YSi2 in I4/mmm was studied in HSE06, where its calculated band-gap energy equals 0.00 eV. When YSi2 (phase not stated) is measured, the band gap is 0 eV (metallic, no gap). CsRb2MgI5 in Immm was studied in r2SCAN, where its lowest optical-branch frequency at the BZ center (negative for an imaginary mode) equals 24.42 cm^-1, its ⟨ε_∞⟩ equals 2.978 and its orientationally averaged refractive index in the long-wavelength limit equals 1.726.